Simulation summary

crystal, symmetry, system, method, remark, result, lab value
tetragonal NiRhAgCu3, I4/mmm, -, SevenNet-0 (machine-learned potential), -, "polycrystalline shear modulus in the Voigt-Reuss-Hill approximation 39.28 GPa; Hill-averaged Young's modulus 108.6 GPa; maximum zone-centre phonon frequency ω_max of the modelled cell 254.3 cm⁻¹; E_mix (ref. Rh2AgCu3 and Ni2AgCu3, both P4/mmm) -6.090 meV atom⁻¹; ν_VRH 0.383; longitudinal acoustic velocity (polycrystalline average) 4.626 km s⁻¹", -
hexagonal MoFeGa, P-62m, "neutral V_{Fe} (next to 2 Fe, 6 Ga and 3 Mo), 27-atom cell, from the pure elements", DFT (r2SCAN), doubtful, defect formation enthalpy ΔHf -0.88 eV, -
monoclinic Ba2VS4, P2_1/m, "neutral v_{S} (site 2 of 3), 28-atom cell", hybrid DFT (HSE06), -, density of states within about 0.4 eV of the Fermi energy 0.025 states/eV per atom; spin polarisation in the vicinity of the Fermi level 99.79 %; M_tot per cell 6 Bohr magnetons; largest single-site spin moment (m_max) 1.649 Bohr magnetons, -
SnSi15, P3m1, "neutral Si vacancy (site 2 of 15), 64-atom cell, Sn-rich", MS-PBEl, doubtful: it includes the strain energy of another functional's geometry, defect formation enthalpy ΔHf 0.75 eV, -
trigonal Pt2PdSn6, P-3m1, "(10-10) slab, 11.8 Å film", DFT (r2SCAN), -, density of states within about 0.2 eV of the Fermi energy 0.447 states/eV per atom, -
monoclinic Sr4Mg2Bi3P, Cm, -, DFT (r2SCAN), -, D_calc 5.196 g/cm^3; average nearest-neighbour interatomic distance 2.976 Å; lattice constant a 17.54 Å; cell length b 4.689 Å; lattice parameter c 8.214 Å; conventional unit cell angle β 90.81 degrees, -
monoclinic WMo3Se4Te4, Cm, -, rVV10, doubtful, average electron effective mass 0.63 m_e, -
monoclinic Cu2HgGeSSe3, Cm, "(010) slab, 8.0 Å film", hybrid DFT (HSE06), -, ionization potential (IP) 6.27 eV, -
monoclinic ScSi2, C2/c, "Hf_{Sc}, 1 in 16", DFT (PBEsol), -, density of states within about 0.4 eV of the Fermi energy 0.379 states/eV per atom, -
ramsdellite TiO2, Pnma, "(100) slab, 14.1 Å film", OFR2, -, electron affinity χ 4.98 eV, "TiO2 (rutile, P42/mnm): electron affinity = 4 eV (single crystal, vacuum-reduced n-type, derived using Au work function 4.9 eV, Au Schottky barrier height)"
orthorhombic K2Sr2STe2, Immm, -, DFT (r2SCAN), -, directionally averaged hole effective mass (harmonic mean) 0.518 m_e; polycrystalline shear modulus in the Voigt-Reuss-Hill approximation 9.80 GPa; Hill-averaged Young's modulus 25.72 GPa; ν_VRH 0.313; longitudinal acoustic velocity (polycrystalline average) 3.217 km s⁻¹; shear sound speed (polycrystalline) 1.679 km s⁻¹, -
monoclinic Hg2ZnSTe2, Cm, "neutral Hg_{Te} (site 3 of 4), 36-atom cell", hybrid DFT (HSE06), -, calculated widest band gap in the vicinity of the Fermi level 0.265 eV; calculated energy gap between occupied and unoccupied states 0.254 eV, -
Ba5Pd2Bi, Fmmm, "neutral Ba vacancy (14-fold site), 32-atom cell, from the pure elements", r²SCAN+SOC, doubtful: it includes the strain energy of another functional's geometry, defect formation enthalpy ΔHf 0.20 eV, -
K2MnGeF6, R-3, "(10-10) surface, 7.0 Å film", PBEsol+U, -, largest single-site spin moment (m_max) 4.656 Bohr magnetons, -
monoclinic MoOCl3, C2, -, DFT (LDA), -, largest single-site spin moment (m_max) 0.722 Bohr magnetons, -
trigonal ScTeI, P3m1, "neutral V_{Te}, 27-atom cell", r²SCAN+D3(BJ), -, M_tot per cell 2 Bohr magnetons; largest single-site spin moment (m_max) 0.281 Bohr magnetons, -
tetragonal Y3Pd2Al, P4/mmm, "(110) slab, 7.3 Å film", MS-B86bl, -, workfunction 3.23 eV, -
cubic Rh4Ni3PtGe4, P-43m, -, hybrid DFT (HSE06), -, "density of states within about 0.4 eV of the Fermi energy 0.348 states/eV per atom; polycrystalline shear modulus in the Voigt-Reuss-Hill approximation 62.73 GPa; Hill-averaged Young's modulus 169.7 GPa; maximum zone-centre phonon frequency ω_max of the modelled cell 294.4 cm⁻¹; E_mix (ref. RhPtGe and RhNiGe, both F-43m) 11.43 meV atom⁻¹; ν_VRH 0.353", -
Fr2BiF6, P-3m1, "(10-10) surface, 11.4 Å film", DFT (PBEsol), -, calculated E_gap 0.00 eV, -
orthorhombic K2CuVS4, Fddd, "(100) slab, 6.7 Å film", r²SCAN+rVV10, doubtful: it includes the strain energy of another functional's geometry, γ_surf 1.03 J m-2, -
tetragonal BiNbO4, I4_1/a, -, DFT (PBEsol), doubtful: the cell is unstable against strain in DFT, elastic constant C11 196.6 GPa; elastic constant C12 136.1 GPa; elastic constant C13 72.71 GPa; elastic constant C33 163.4 GPa; elastic constant C44 25.76 GPa, -
SnGe5C2, Cm, "Si substituting for C (next to 2 Ge and 2 Sn), 1 in 8", DFT (PBEsol), doubtful: it relaxed to a cell whose proportions differ from the given one's by over 8%, energy of substitution -0.77 eV, -
ZrNiPt7, Fmm2, -, EAM (force field), -, "polycrystalline shear modulus in the Voigt-Reuss-Hill approximation 46.89 GPa; Hill-averaged Young's modulus 131.4 GPa; maximum zone-centre phonon frequency ω_max of the modelled cell 212.6 cm⁻¹; E_mix (ref. ZrPt8 and ZrNi8, both I4/mmm) -57.79 meV atom⁻¹; ν_VRH 0.401; longitudinal acoustic velocity (polycrystalline average) 3.952 km s⁻¹", -
monoclinic RhSeI, P2_1/m, "2D sheet, 2 layers", HSE06+D3, -, average nearest-neighbour interatomic distance 2.516 Å; thickness between the outermost atoms 9.474 Å; mean interlayer d-spacing 6.374 Å, -
trigonal MgGa2SnO6, P-3m1, "neutral V_{Sn}, 40-atom cell", MS2, "doubtful: the moment doesn't fit the electron count, so bands are partly filled on this k-mesh", M_tot per cell 3.526 Bohr magnetons; largest single-site spin moment (m_max) 0.469 Bohr magnetons, -
orthorhombic Fe2CoNi3, Cmmm, "(010) slab, 10.4 Å film", r²SCAN+rVV10, -, density of states within about 0.2 eV of the Fermi energy 0.735 states/eV per atom; largest single-site spin moment (m_max) 3.212 Bohr magnetons, -
tetragonal NbRhAl2, P4/mmm, "(110) slab, 10.4 Å film", r²SCAN+D3(BJ)-ATM, -, density of states within about 0.2 eV of the Fermi energy 0.526 states/eV per atom, -
orthorhombic Y2SSe2, Immm, -, DFT (LDA), -, calculated min. direct gap 1.394 eV, -
trigonal SrIn2Ge2O8, P-3, -, rev-vdW-DF2, -, average electron effective mass 0.38 m_e, -
orthorhombic CrNiP, Pnma, "(010) slab, 5.2 Å film", DFT (PBEsol), not the ground state, density of states within about 0.2 eV of the Fermi energy 0.742 states/eV per atom; spin polarisation in the vicinity of the Fermi level 20.70 %; largest single-site spin moment (m_max) 2.739 Bohr magnetons, -
Y8GaSe4S3, R-3m, "I substituting for Se (site 2 of 2), 1 in 8", DFT (r2SCAN), -, density of states within about 0.4 eV of the Fermi energy 0.351 states/eV per atom, -
tetragonal Rh3Ni4, I4/mmm, "(001) slab, 12.2 Å film", r²SCAN+rVV10, doubtful: it includes the strain energy of another functional's geometry, γ_surf 2.77 J m-2, -